Computed values

At the DFT-PBE level, neutral Va_Mo (site 1 of 2) in MoN (P6₃/mmc, No. 194) (32-atom simulation cell, N-rich chemical potentials) shows a formation energy of 0.22 eV.
At the DFT-r2SCAN level, neutral Si_Ge in Ge₂SiN₄ (Fd3̄m, No. 227) (28-atom supercell, referenced to the pure elements) (remark: doubtful) shows a formation energy of -2.47 eV.
At the DFT-PBE level, neutral Va_Ta in RuTaN (P4/nmm, No. 129) (24-atom supercell, referenced to the pure elements) shows a formation energy of 1.01 eV.
At the PET-OMat-S (machine-learned potential) level, neutral Va_Al in ordered LiGa₀.₅Al₀.₅Te₂ (I4̄, No. 82) (32-atom supercell, referenced to the pure elements) shows a formation energy of 2.88 eV.
At the PET-MAD-S 1.6 (machine-learned potential) level, neutral Va_Rh in antifluorite Rh₂P (24-atom simulation cell, Rh-rich chemical potentials) shows a formation energy of 1.85 eV.
At the DFT (LDA) level, neutral Va_In (4-fold site) in GaInO₃ (Cm, No. 8) (30-atom supercell, referenced to the pure elements) (remark: doubtful: it includes the strain energy of another functional's geometry) shows a formation energy of 8.84 eV.
According to PBE+D3(BJ), neutral Va_S (site 3 of 4) in ordered Ti₀.₅Zr₀.₅S₂ (P3m1, No. 156) (24-atom supercell, referenced to the pure elements) has a formation energy of 2.55 eV.
At the DFT-PBEsol level, neutral Sᵢ in Na₂H₆SeSO₁₀ (P1, No. 1) (40-atom supercell, referenced to the pure elements) shows a formation energy of 0.34 eV.
At the DFT-PBE level, a neutral Mo vacancy in W2MoSi6 (C222) (36-atom cell, from the pure elements) shows a formation energy of 2.57 eV.
At the PET-OMat-S (machine-learned potential) level, neutral In_As in In₃P₂As (Pmm2, No. 25) (24-atom supercell, referenced to the pure elements) shows a formation energy of 2.08 eV.
According to DFT-PBEsol, neutral Al_Nb in Al₆WNb (Cmmm, No. 65) (32-atom supercell, referenced to the pure elements) has a formation energy of 2.42 eV.
At the r2SCAN+rVV10 level, neutral Va_W (site 1 of 2) in ordered W₀.₅Mo₀.₅SeTe (P3m1, No. 156) (36-atom supercell, referenced to the pure elements) shows a formation energy of 3.44 eV.